Computed values

Crystal	Space group	Theory	Magnetic moment per atom [μB per atom]
Hg1 O4 Pt3	Cmmm	DFT-r2SCAN	0.0